formula; space group; case; method; remark; surface energy [J/m²]; experiment
(111)-oriented Al3Co surface; Pm-3m, No. 221; slab thickness = 8.7 Å; DFT (PBE); doubtful: it includes the strain energy of another functional's geometry; 0.78; -
(110)-oriented ReTaS2Te2 surface; Imm2, No. 44; slab thickness = 10.2 Å; DFT (PBE); doubtful: it includes the strain energy of another functional's geometry; 0.43; -
lithium aluminate (LiAlO2); P4_12_12, No. 92; (001) face, slab thickness = 4.7 Å; DFT (PBE); -; 1.57; -
(010)-oriented ordered Ga0.5Al0.5As surface; Pmc2_1, No. 26; slab thickness = 6.9 Å; PBEsol+D3(BJ); doubtful: it includes the strain energy of another functional's geometry; 0.95; -
rock-salt TiC; Fm-3m; (001) surface, 12.9 Å film; DFT (PBEsol); -; 1.87; TiC (Fm-3m): mean surface energy 1.19 J/m² (polycrystal)
Co2Ag2Al3; Cm; (010) surface, 7.1 Å film; DFT (PBE); -; 1.60; -
(11-20)-oriented GaAl2P2As surface; P3m1, No. 156; slab thickness = 5.9 Å; SCAN; doubtful: it includes the strain energy of another functional's geometry; 1.00; -
(11-20)-oriented NiPdCo surface; P3m1, No. 156; slab thickness = 5.3 Å; EAM (force field); -; 1.88; -
(110)-oriented Al2NiRu surface; P4/mmm, No. 123; slab thickness = 8.4 Å; DFT (r2SCAN); doubtful: it includes the strain energy of another functional's geometry; 2.13; -
(010)-oriented VNbO5 surface; Cm, No. 8; slab thickness = 3.7 Å; MACE-MPA-0+D3(BJ) (machine-learned potential); -; 0.65; -
(010)-oriented GaAlIn4As6 surface; Cm, No. 8; slab thickness = 6.3 Å; DFT (PBEsol); -; 0.63; -
(001)-oriented NaCl-type aluminum arsenide surface; -; slab thickness = 13.1 Å; rSCAN; doubtful: it includes the strain energy of another functional's geometry; 0.46; -
(110)-oriented rock-salt tantalum carbide surface; -; slab thickness = 7.9 Å; DFT (LDA); doubtful: it includes the strain energy of another functional's geometry; 3.98; TaC (phase not stated): mean surface energy 1.29 J/m² (1373 K)
(110)-oriented ordered W0.25Mo0.75 surface; P4/mmm, No. 123; slab thickness = 8.9 Å; EAM (force field); -; 2.28; -
Sr2AgO4; I4/mmm; (001) surface, 6.2 Å film; SevenNet-l3i5 (machine-learned potential); -; 0.58; -
(010)-oriented Al6NbHf surface; C2/m, No. 12; slab thickness = 3.9 Å; PET-MAD-S 1.6 (machine-learned potential); -; 1.94; -
(11-20)-oriented HfTiCN surface; R-3m, No. 166; slab thickness = 7.8 Å; DFT (PBE); doubtful: it includes the strain energy of another functional's geometry; 3.19; -
(010)-oriented Al4TaTi surface; Amm2, No. 38; slab thickness = 5.8 Å; DFT (r2SCAN); doubtful: it includes the strain energy of another functional's geometry; 1.95; -
(100)-oriented matlockite-type BaFI surface; -; slab thickness = 4.6 Å; SevenNet-0+D3(BJ) (machine-learned potential); -; 0.30; -
(010)-oriented Al2GeSiO7 surface; Cm, No. 8; slab thickness = 3.9 Å; DFT (PBE); doubtful: it includes the strain energy of another functional's geometry; 2.04; -
(001)-oriented orthorhombic dicobalt phosphide surface; -; slab thickness = 6.5 Å; DFT (PBE); doubtful: it includes the strain energy of another functional's geometry; 1.91; -
aluminum nitride (AlN); -; (10-10) face, slab thickness = 10.8 Å; vdW-DF-cx; doubtful: it includes the strain energy of another functional's geometry; 2.74; -
(11-20)-oriented CoRu surface; R-3m, No. 166; slab thickness = 7.7 Å; DFT (PBEsol); not the ground state; 2.99; -
(11-20)-oriented rhombohedral germanium telluride surface; -; slab thickness = 6.3 Å; MS2; doubtful: it includes the strain energy of another functional's geometry; 0.42; -